Calculated properties

* dissociation of Al(CH<sub>3</sub>CH(CH<sub>2</sub>)CH<sub>3</sub>)F* into AlF* and CH<sub>3</sub>CH(CH<sub>2</sub>)CH<sub>3</sub>* on Al/Ni-terminated NiAl(110): harmonic transition-state theory on r2SCAN+rVV10//rev-vdW-DF2 (remark: the same calculation in rev-vdW-DF2 missed its lab check on barriers) log10(k<sub>f</sub>/s⁻¹) at 200 °C 4.4, log10(k<sub>f</sub>/s⁻¹) at 300 °C 5.8, log10(k<sub>f</sub>/s⁻¹) at 400 °C 6.8, log10(k<sub>rev</sub>/s⁻¹) at 300 °C, per site at unit coverages 11.4